formula; space group; case; method; remark; ΔQ (0/-1) [amu^½ Å]; maximum displacement of any atom between the q = 0 and q = -1 geometries [Å]
HfO2; Pca21; interstitial O, net spin 0 μB at charge 0 and 1 μB at charge -1; DD-r2SCAN; one charge is never the lowest (negative U); 4.14; 0.42